DFT results

We ran PBEsol on LuUC2 [R-3m] and found that its mean linear thermal expansion at 300 K in the full quasi-harmonic approximation by PBEsol is 5.3 10⁻⁶/K and its share of the other modes' expansion at 300 K that stiffening modes cancel, by PBEsol is 0.0 %.

We ran PBEsol on TbCd3 [P63/mmc] and found that its mean linear thermal expansion at 300 K in the full quasi-harmonic approximation by PBEsol is 20.3 10⁻⁶/K, its share of the positive part of the expansion at 300 K that modes with a negative Grüneisen parameter cancel, by PBEsol is 0.0 % and its adiabatic warming under pressure at 300 K by PBEsol is 8.7 K/GPa.

We ran PBEsol on SrAg4Cd2 [I4/mmm] and found that its mean linear thermal expansion at 300 K in the full quasi-harmonic approximation by PBEsol is 24.8 10⁻⁶/K, its share of the other modes' expansion at 300 K that stiffening modes cancel, by PBEsol is 0.0 % and its mismatch with 21 × 10⁻⁶/K of the mean linear thermal expansion at 300 K by PBEsol is 0.0 10⁻⁶/K.

We ran PBEsol on Tb2GeTe [R-3m] and found that its mean linear thermal expansion at 300 K in the full quasi-harmonic approximation by PBEsol is 11.6 10⁻⁶/K and its share of the other modes' expansion at 300 K that stiffening modes cancel, by PBEsol is 0.0 %.